Calculated properties

Within HSE06@PBE, ordered Ge<sub>0.5</sub>Sn<sub>0.5</sub>O<sub>2</sub> (010) [Cmmm] (d<sub>slab</sub> = 6.6 Å) is found to have an electron affinity (EA) of 6.36 eV.
ordered Cd<sub>0.5</sub>Hg<sub>0.5</sub>S (11-20) [P3m1] (d<sub>slab</sub> = 8.4 Å) was studied in HSE06@PBE, where its electron affinity (EA) equals 4.45 eV.
The (11-20) surface of SnGe3 [P3m1] (4.2 Å film, hydrogen-capped) was studied in DFT (r2SCAN), where its electron affinity (EA) equals 2.68 eV.
A nanosheet of ordered Sn<sub>0.5</sub>Ge<sub>0.5</sub>Se<sub>2</sub> was studied in PBE+D3, where its electron affinity (EA) equals 5.54 eV.
YNbO<sub>4</sub> (100) [P2<sub>1</sub>] (d<sub>slab</sub> = 15.3 Å) was studied in DFT (PBE), where its electron affinity (EA) equals 3.95 eV.
Experimentally, LiNbO3 (R3c) has an electron affinity of 1.5 eV. LiNbO<sub>3</sub> (001) [C2/c] (d<sub>slab</sub> = 14.7 Å) was studied in DFT (PBEsol), where its electron affinity (EA) equals 3.50 eV.
Experiment gives TiO2 (phase not stated) an electron affinity of 4.1 eV. TiO<sub>2</sub>-B (001) (d<sub>slab</sub> = 6.3 Å) was studied in LAK, where its electron affinity (EA) equals 4.21 eV.
A nanosheet of InGaSSe [R3m] (3 monolayers) was studied in HSE06@PBE (remark: doubtful), where its electron affinity (EA) equals 5.11 eV.
The (100) surface of orthorhombic ZnSb [Pbca] (9.4 Å film) was studied in LAK, where its electron affinity (EA) equals 3.83 eV.
As measured, ZnO (P63mc) has an electron affinity of 4.3 eV. rocksalt ZnO (110) [Fm-3m] (d<sub>slab</sub> = 15.1 Å) was studied in DFT (PBEsol), where its electron affinity (EA) equals 5.12 eV.
Within DFT (PBE), a nanosheet of 3R-MoSSe (3 monolayers) (remark: doubtful) is found to have an electron affinity (EA) of 3.51 eV.
Within optB88-vdW, a sheet of 1T-HfS2 [P-3m1] (3 layers) is found to have an electron affinity (EA) of 5.42 eV.
Within DFT (PBE), InAlO<sub>3</sub> (11-20) [R3m] (d<sub>slab</sub> = 9.8 Å) is found to have an electron affinity (EA) of 4.44 eV.
In<sub>2</sub>GaN<sub>3</sub> (11-20) [P3m1] (d<sub>slab</sub> = 6.8 Å) was studied in DFT (PBE), where its electron affinity (EA) equals 4.53 eV.
Measurements on the (110) surface of InSb (F-43m) find an electron affinity of 4.59 eV (single crystal, (110) face, photoelectric threshold minus gap). zincblende InSb (110) (d<sub>slab</sub> = 4.6 Å) was studied in RPBE, where its electron affinity (EA) equals 3.29 eV.
Within DFT (PBEsol), KNaTe (001) [Pnma] (d<sub>slab</sub> = 18.8 Å) is found to have an electron affinity (EA) of 1.79 eV.